DFT results

chalcopyrite zinc germanium dinitride by DFT-r2SCAN => hole mass (in the ab plane) 1.1 m_e, hole mass (along c) 0.61 m_e